Calculated properties

HSE06 hybrid DFT predicts that a C_i-Ge_Si pair in Si-I (charge +1, spin 1/2, about Cs symmetry, nucleus: Ge with 4 Si at 2.41 to 2.50 Å, part of the defect, 3.81 Å from the atom with the most spin) (remark: sensitive to the k-mesh) has an integrated spin magnetization in the atom's Voronoi volume of 0.001 electrons and a l = 1 component of the spin population in the atom's PAW sphere of -0.001 electrons.